First-principles data

| Formula | Symmetry | System | Method | Remark | Result |
|---|---|---|---|---|---|
| (110) CoHfIrSc surface | F-43m | 4.5 Å thick | PBEsol | - | magnetic moment 0.00 μB/atom |
| La2GeS5 | Pbam | - | PBEsol | without LO-TO splitting | highest zone-center phonon 321 cm-1 |
| Ca2NiC2 | P-3m1 | (010) surface, 8.9 Å film | MVS | - | work function 3.06 eV |
| Ga4IrRu2Sr | R-3m | neutral missing Ga atom (VGa) (4-fold site), 32-atom supercell, referenced to the pure elements | HSE06 | doubtful: it includes the strain energy of another functional's geometry | formation energy 2.42 eV |
| AgAl6Ga4Li6Pd | P-62m | - | HSE06 | - | density of states within about 0.4 eV of the Fermi level 0.244 states/eV per atom; shear modulus (Hill average) 34.21 GPa; Young's modulus (Hill average) 87.28 GPa; elastic constant C11 151.4 GPa; elastic constant C12 34.48 GPa; elastic constant C13 29.00 GPa |
| ScHf2Zn9 | C2/m | (100) surface, 4.2 Å film | r2SCAN+SOC | - | density of states within about 0.2 eV of the Fermi level 0.850 states/eV per atom |
| (100) AgCd2GaO4 surface | I-42m | 7.7 Å thick | PBEsol | - | ionization potential 6.79 eV |
| B4NbTi2 | Immm | neutral missing Nb atom (VNb), 35-atom supercell, referenced to the pure elements | N12 | doubtful: it includes the strain energy of another functional's geometry | formation energy 6.40 eV |
| As4In6NP | Pm | Se-for-As substitution (SeAs) (site 2 of 4), site fraction 1/8 | HSE06 | - | substitution energy -0.37 eV |
| GdTaO4 | P2/c | La substituting for Ta, 1 in 4 | HSE06 | - | calculated widest gap near the Fermi level 4.399 eV; calculated gap between filled and empty levels 0.000 eV; net spin moment of the cell 26 μB; largest spin moment on one atom 6.845 μB |
| RuPt8 | I4/mmm | - | PET-OMAD-S (machine-learned potential) | without LO-TO splitting | highest zone-center phonon 183 cm-1 |
| Ca3In3Zn8 | C2/m | Ga-for-In substitution (GaIn) (8-fold site), site fraction 1/6 | optB86b-vdW | - | density of states within about 0.4 eV of the Fermi level 0.390 states/eV per atom |
| (110) Heusler Cu2InY surface | Fm-3m | 6.9 Å thick | LDA | - | density of states within about 0.2 eV of the Fermi level 0.627 states/eV per atom |
| GaS | R-3m | Zn substituting for S, 1 in 14 | r2SCAN | doubtful: it includes the strain energy of another functional's geometry | substitution energy 4.38 eV |
| Mg2O6SbSc | R3 | neutral missing Sb atom (VSb), 40-atom supercell, referenced to the pure elements | optB88-vdW | doubtful: it includes the strain energy of another functional's geometry | formation energy 12.53 eV |
| MgCu2-type BaPt2 | - | Pd-for-Pt substitution (PdPt), site fraction 1/16 | HSE06 | - | density of states within about 0.4 eV of the Fermi level 0.313 states/eV per atom |